First-principles data

Task: estimate the r²SCAN+rVV10 result for the band of the symmetric C-H stretch of CH3 bonded to O (2 modes per cell) at the reacting site after the step O-H* + SiPh(OMe)3 → O-SiPh(OMe)2* + MeOH on hydroxylated α-cristobalite SiO₂(101) (single silanols, 4.9 OH/nm²) (1.6 nm² supercell) (remark: such values missed their lab check in r2SCAN+rVV10; the product may have lower forms).
Answer: harmonic vibrational frequency of the band's lowest mode 3014 cm-1 and highest harmonic frequency in the band 3020 cm-1

Task: estimate the r²SCAN-D4//ωB97X-D3(BJ) result for the gas-phase dissociative electron attachment e⁻ + Si(NEt2)(OMe)3 → Si(OMe)3 + NEt2⁻ (remark: not checked against measurements).
Answer: thermodynamic threshold energy at 0 K 3.36 eV

Task: estimate the r²SCAN on r²SCAN+rVV10 geometries result for an I atom (bonded to C, and to Ru of the surface) of intact adsorbed EtI on (0001) face of ruthenium with 25% of its hcp hollows filled by oxygen in a 2×2 superstructure (at a coverage of 0.99/nm²).
Answer: Bader charge on I in the ground state 0.12 e, atoms-in-molecules (AIM) charge on I with the core vacancy present and its charge counted 0.33 e and screening electrons gained by the adsorbate with the core hole (Bader count, which overstates charge transfer) 0.69

Q: What does RPBE on r²SCAN+rVV10 geometries give for a shorted capacitor of tetragonal (P4mm) BaTiO3 (001) between Co-ended CoAl(001) electrodes (16 cation planes thick, ending in TiO2 below and BaO above, CsCl-type CoAl strained to fit the film, abrupt single-domain model) (remark: not checked against measurements)?
A: The excess energy of the P↑ state over the P↓ state is 0.03 J/m^2.

Q: What does ωB97M-V//ωB97X-D3(BJ) give for the gas-phase dissociation Mo(EtCp)2H2⁺ → Mo(EtCp)H2⁺ (rearranged) + EtCp (remark: not checked against measurements)?
A: The energy change on dissociation at 0 K is 5.34 eV.

Q: What does DD-r²SCAN + one-dimensional multiphonon theory with HSE06 coupling give for Sb on N's site in wurtzite GaN (space group P63mc) (net spin 1 μB at charge +1 and 0 μB at charge 0) (remark: from an extrapolated curve; such values missed their lab check badly, and real capture can be far faster)?
A: The hole capture cross section by direct multiphonon emission at 300 K for the defect in charge state 0 is 8.1e-17 cm².

Task: estimate the rev-vdW-DF2 result for the conversion of Co(CH₃N(CH₂)CH₂CH₂N(CH₃)CH₃) to Co plus CH₃N(CH₂)CH₂CH₂N(CH₃)CH₃ (all adsorbed) on a CoSi₂(111) slab terminated by Si atoms.
Answer: Co–C distance in the transition state, breaking bond 2.78 Å, magnitude of the TS imaginary frequency with the slab atoms held fixed 35 cm-1, net Bader charge of the adsorbate at the transition state -0.80 e and ZPE(TS) − ZPE(reactant state) -0.08 eV

Task: estimate the RPBE-D3//r²SCAN+rVV10 result for acetic acid adsorbed on fluorinated bixbyite In2O3(111), with 3.4 bridging F per nm² (molecularly adsorbed at 0.56 per nm²) (remark: not checked against measurements).
Answer: E_slab+ads − E_slab − E_ads,free -1.16 eV

Task: estimate the PBEsol ΔSCF on r²SCAN+rVV10 geometries result for a surface Ir atom (bonded to 9 Ir, and to O of the adsorbate; 0.1 Å above the adsorbate-free surface's top heavy atom) beside reacted MoOCl4 (split into Cl3MoO (on Ir) and Cl (on Ir)) on bare Ir(111) (coverage 0.98 per nm²) (remark: its lab check passed, but had no case like this; other products may be lower).
Answer: Ir 4f7/2 core-level binding energy relative to EF (calibrated against one experimental peak) 60.75 eV and Ir 4f7/2 BE shift from the substrate signal -0.06 eV

Task: estimate the HSE06 on r²SCAN+rVV10 geometries result for polar orthorhombic (Pca21) Hf₀.₅Zr₀.₅O₂ with Ca on 3.12% of the cation sites and compensating vacancies on 1.56% of the O sites (σ = 0, one Zr₁₆Hf₁₅CaO₆₃ SQS supercell, coherent polarization reversal with polar/spacer layer exchange) (remark: the band's highest image may be no saddle; another path to the same state is lower).
Answer: calculated band gap Eg (at the transition state) 5.2 eV

Task: estimate the HISS result for substitutional N on the O site plus added F near the a-SiO₂/a-InGaZnO₄ heterointerface (interface model 2) (3.5 Å deep in a-InGaZnO₄, measured from interface 1) (remark: one site in one model; shallow levels aren't counted; includes a wider rearrangement of the stack).
Answer: equilibrium trap charge state with EF at Ev of a-InGaZnO₄ 4 e and stable charge state at the CBM of amorphous InGaZnO₄ -2 e

Task: estimate the r²SCAN-D4//ωB97X-D3(BJ) result for gaseous Ru(allyl)Br (name: (allyl)bromoruthenium) (remark: not checked against measurements).
Answer: IE_v 7.93 eV, electron affinity at the fixed neutral geometry 1.55 eV, adiabatic electron affinity 1.67 eV and vertical photodetachment energy of the anion 1.73 eV

Task: estimate the transition-state theory on r²SCAN+rVV10 result for the reaction [C4H9O3P]H* + Mo(NtBu)2(NMe2)2 → [C4H9O3P]Mo(NtBu)2(NMe2)* + HNMe2 (Mo(NtBu)2(NMe2)2 = bis(tert-butylimido)bis(dimethylamido)molybdenum) at a full inhibitor layer of butylphosphonic acid (bound by BuPO3H2 → PC4H10O3* + ½ H2; 5.9 per nm²), less one molecule per cell, on Mo (110), bare (1.54 nm² supercell, gas pressure 10 Pa) (remark: not checked against measurements; from a constrained structure, not a true saddle; the reference layer relaxed to a lower form; with estimated vibrations).
Answer: Arrhenius parameter Ea for the rate constant from the adsorbed state at 250 °C 4.48 eV, log10 of the pre-exponential factor for the reaction from the adsorbed state in s⁻¹ at 250 °C 9.5, log10[k(250 °C)/s⁻¹] for the adsorbed precursor state reacting -33.6 and log10 of the probability of reaction per gas-surface collision at 250 °C -47.9

Task: estimate the r²SCAN+rVV10 result for diethyl disulfide adsorbed on pristine (100) surface of TiN (1.16 nm² surface unit cell).
Answer: adsorption-induced dipole moment per cell, positive if its positive end points away from the surface 0.22 e Å, Φ(with adsorbate) − Φ(without adsorbate) -0.35 eV, ΔE_ZPE of adsorption 0.00 eV and molar entropy of adsorption (harmonic) at 250 °C and 1 bar -175 J/(mol K)

Task: estimate the rev-vdW-DF2 result for the band of the Mo-N stretch of NH2 bonded to Mo (one mode per cell) at the reacting site after the step N-MoF5* + NH3 → N-MoF4(NH2)* + HF (earlier: MoF6 binds at N-H and loses F as HF; one surface proton had also moved) on β-Si₃N₄(0001) with 6.0 NH₂/nm² and 6.0 NH/nm² (1.5 nm² supercell) (remark: not checked against measurements; the product may have lower forms; less sure, as it couples to atoms that were held).
Answer: IR intensity per cell with the field normal to the surface 56 km/mol

Task: estimate the HSE06-D3(BJ)//r²SCAN+rVV10 result for the reaction HfCl4 → HfCl3* + Cl* at a full inhibitor layer of acetic acid (bound by AcOH + OH* → C2H3O2* + H2O; 5.7 per nm²) on wurtzite CoO(0001) with 5.7 bridging OH per nm² (a model of cobalt's native oxide) (1.40 nm² cell) (remark: not checked against measurements; in the adsorbed product the ligand only bridges to the surface).
Answer: ΔEr for forming the adsorbed products from the non-interacting reactants 0.30 eV